DFT results

CaBi2O6 [P-31m], temperature: 300, carriers: electrons, doping: 19 by DFT-r2SCAN → longitudinal modulus used as AMSET input 149 GPa
CdI2-type HfSe2, temperature: 300, carriers: electrons, doping: 19 by strained cells' stresses (r2SCAN+D4) → longitudinal modulus used as AMSET input 60 GPa